Computed values

| Formula | Symmetry | System | Theory | Remark | Result | experiment |
|---|---|---|---|---|---|---|
| Hg3Mg3Se5Te | P3m1 | - | r2SCAN0 | - | calculated minimum direct energy gap 0.977 eV | - |
| Ga4In2Te5Se | Cm | -1.5% (010) biaxial strain | HSE06+D3 | - | lattice constant a 17.60 angstrom; length of lattice vector b 4.138 angstrom; lattice parameter c 10.51 angstrom; crystal density 5.484 g/cc; nearest-neighbor distance averaged over all atoms 2.598 angstrom; d_min(Se–first shell) 2.441 angstrom | - |
| Al4Ni2CoFeIr4Zr4 | I-42m | - | PBEsol | - | lattice constant a 6.165 angstrom; lattice parameter c 12.46 angstrom; crystal density 10.34 g/cc; nearest-neighbor distance averaged over all atoms 2.674 angstrom; d_min(Ir–first shell) 2.673 angstrom; maximum first-shell Ir–neighbour separation r_max 2.684 angstrom | - |
| Al4CdSbAs3Se | Pm | +1.5% (100) biaxial strain | PBEsol | - | volume 25.5 A^3/atom | - |
| YAsS | Pnma | - | PBE0 | - | volume 20.5 A^3/atom | - |
| wurtzite CdS | - | - | r²SCAN | - | c33 94.50 GPa; c44 14.63 GPa; Voigt-Reuss-Hill Poisson ratio ν_VRH 0.374; longitudinal sound speed in the polycrystalline material 4.212 km/s; v_t (polycrystal) 1.888 km/s; Debye temperature Θ_D from the average sound velocity 215.5 K | C33 91.83 GPa (hexagonal, single crystal, 298 K), C44 15 GPa (wurtzite, 300 K), Poisson's ratio 0.38, longitudinal speed of sound 4.25 km/s (single crystal, low temperature, resonant Brillouin scattering), transverse speed of sound 1800 m/s (hexagonal, class 6mm, piezoelectrically stiffened shear mode v4D), Debye temperature 219.32 K (wurtzite, from elastic constants) |
| cubic K2SnCl6 | Fm-3m | +1% biaxial strain in the (001) plane | HSE06@PBE | - | calculated band gap 3.77 eV | - |
| PdZr2S6 | P-1 | - | SCAN0 | - | calculated minimum direct energy gap 2.601 eV | - |
| Cu2BaAs2 | P4/nmm | same cell size and shape as BaCu2Sb2 | r²SCAN | - | nearest-neighbor distance averaged over all atoms 2.774 angstrom; mean first-shell distance at the As site 2.656 angstrom | - |
| Ti4MoNbSi2C8 | Pm | - | mBEEF | - | electronic density of states near the Fermi level (within about 0.4 eV) 0.328 states/eV per atom | - |
| MnCrCaP2 | I-4m2 | - | PBEsol | - | heat of formation -0.78 eV/atom | - |
| CFN | P4/nmm | - | HSE06+D3 | - | volume 18.1 A^3/atom | - |
| Zn7Ba2Ge | P-4m2 | - | optPBE-vdW | - | heat of formation -0.28 eV/atom | - |
| Sb6CrP2O16 | C2 | - | PBE+U | - | volume 14.2 A^3/atom | - |
| TiNbCo3Al3 | Pmm2 | - | r²SCAN | doubtful | crystal density 5.972 g/cc; nearest-neighbor distance averaged over all atoms 2.513 angstrom; lattice constant a 2.917 angstrom; length of lattice vector b 4.327 angstrom; lattice parameter c 8.779 angstrom; average distance from the Co site to its 14 nearest neighbors 2.782 angstrom | - |
| Ni2O3 | R-3m | under an applied pressure of 4.5 GPa | PBEsol+DMFT | - | max. long-lived d moment (PM state) 0.279 μ_B; largest instantaneous d-shell moment m_inst 1.282 μ_B; quasiparticle mass enhancement 1/Z 1.572 | - |
| Al4CO4 | Cmc21 | +4.5% shear strain between [010] and [100] | HSE06 | - | electron band mass 0.39 m_e | - |
| Ti3Pt3Ge2Si | Imm2 | -0.8% biaxial strain in the (001) plane | HSE06 | - | calculated minimum direct energy gap 1.810 eV | - |
| ScHg2CuSe4 | Cm | - | PET-OMAD-S (machine-learned potential) | - | heat of formation -0.56 eV/atom | - |
| Zr5O8 | R-3m | - | MACE-MPA-0 (machine-learned potential) | doubtful: it relaxed to a cell whose proportions differ from the given one's by over 8% | modulus of rigidity (Hill average) 46.13 GPa; VRH Young's modulus 122.1 GPa; c11 212.7 GPa; c12 93.08 GPa; c13 88.61 GPa; c33 120.2 GPa | - |
| C6H16ClIN2Zn | C2/c | under an applied pressure of 3 GPa | SevenNet-l3i5+D3(BJ) (machine-learned potential) | - | lowest zone-center optical phonon frequency (negative if imaginary) 25.06 cm-1 | - |
| SnTlSbBr6 | P312 | - | DD-r2SCANH | - | calculated band gap 3.45 eV | - |
| Re2SiGe | P21 | - | SevenNet-0 (machine-learned potential) | - | bulk modulus K 205 GPa | - |
| CdCa2O3 | C2/c | - | SevenNet-l3i5 (machine-learned potential) | - | modulus of rigidity (Hill average) 56.93 GPa; VRH Young's modulus 145.2 GPa; highest zone-center phonon frequency of the computed cell 437.1 cm-1; energy relative to the ordered Immm structure -0.275 meV/atom; Voigt-Reuss-Hill Poisson ratio ν_VRH 0.276; longitudinal sound speed in the polycrystalline material 6.210 km/s | - |